First-principles data

Task: estimate the rev-vdW-DF2 result for the band of the Si-O stretch of OH bonded to Si (mixed with the motion of the slab's own bonds; the lower in wavenumber of 2 such; 4 modes per cell) at the reacting site before the step O-H* + SiMe3(NMe2) → O-SiMe2(NMe2)* + CH4 on amorphous SiO2 with 4.1 OH per nm² (1.5 nm² cell) (remark: not checked against measurements; one small patch, and a learned potential made the glass).
Answer: integrated IR absorption intensity per cell, polarised along the surface normal 250 km/mol

Task: estimate the rev-vdW-DF2 result for the band of the symmetric Si-H stretch of SiH3 bonded to Si (one mode per cell) at the reacting site after the step Si2H6(g) → SiH3* + SiH3* (at two bonded surface atoms (bare Si and bare Ge)) on Si(110) slab with H atoms on the remaining surface sites (in-plane cell area of 1.3 nm²) (remark: not checked against measurements; the product may have lower forms).
Answer: integrated IR absorption intensity per cell, polarised along the surface normal 5.9 km/mol

Q: What does r2SCAN+rVV10 give for the band of the antisymmetric Si-N stretch of NH2 bonded to two Si (one mode per cell) at the reacting site before the step N-MoF5* + N2H4 → N-MoF4(NHNH2)* + HF (earlier: MoF6 binds at N-H and loses F as HF; one surface proton had also moved) on β-Si3N4(0001) with NH2 and NH coverages of 6.0 and 6.0 nm⁻² (in-plane cell area of 1.5 nm²) (remark: not checked against measurements; less sure, as it couples to atoms that were held)?
A: The integrated IR absorption intensity per cell, polarised along the surface normal is 4.0 km/mol.

Task: estimate the r2SCAN+rVV10 result for the band of the antisymmetric deformation of CH3 bonded to C (4 modes per cell) at the reacting site after the step O-AlMe(OiPr)* + H2O → O-Al(OH)(OiPr)* + CH4 (earlier: AlMe2(OiPr) monomer binds at O-H and loses Me as CH4) on amorphous InGaZnO4 with 6.9 OH per nm² (1.2 nm² cell) (remark: not checked against measurements; one small patch, and a learned potential made the glass; the product may have lower forms).
Answer: integrated IR absorption intensity per cell, polarised along the surface normal 6.6 km/mol

Task: estimate the r2SCAN+rVV10 result for the band of the bend of OH bonded to Hf (one mode per cell) at the reacting site before the step O-H* + MoOCl4 → O-MoOCl3* + HCl on hydroxylated monoclinic HfO2(-111), with 2.3 terminal OH and 2.3 bridging OH per nm² (1.3 nm² cell) (remark: not checked against measurements; other bonds also changed, which the equation doesn't show).
Answer: integrated IR absorption intensity per cell, polarised along the surface normal 23 km/mol